DFT results

crystal; system; functional; remark; result
otherwise H-passivated Si(001)-2×1 surface with rebonded SB steps; reaction AsH3(g) → AsH2* + H* (dissociative adsorption) at the two atoms of the upper terrace's last dimer (bare Si and bare Si), 4.73 nm² cell; r2SCAN+rVV10; not checked against measurements; "adsorption energy before reaction (negative if bound) -0.64 eV; reaction energy (from the separated reactants to the product) -2.48 eV"
alpha-cristobalite SiO2 (101) surface, single silanol coverage 4.9 /nm²; "reaction O-SiMe2(NMe2)* + H2O → O-SiMe(NMe2)(OH)* + CH4 (co-reactant's ligand exchange; following O-H* + SiMe2(NMe2)2 → O-SiMe2(NMe2)* + HNMe2; the grafted Si is bonded to one O of the surface), 1.63 nm² cell"; rev-vdW-DF2//r2SCAN+rVV10; not checked against measurements; "adsorption energy before reaction (negative if bound) -0.69 eV; reaction energy (from the separated reactants to the separated products) -0.99 eV; reaction energy (from the separated reactants to the separated products, at the best site found) -1.27 eV; reaction energy (from the separated reactants to the adsorbed products, before desorption) -1.14 eV; desorption energy of the gaseous product 0.16 eV"